Calculations on gaseous SeMe(NHtBu) (name: (tert-butylamido)(methyl)selenium) with PBE0-D3(BJ)//ωB97X-D3(BJ) (remark: not checked against measurements; the ion is at best metastable) yield an adiabatic IP of 7.16 eV, an adiabatic EA with the anion optimized to a complex of weakly interacting fragments of -0.02 eV and a VDE (fragmented anion, loosely held together) of 2.20 eV.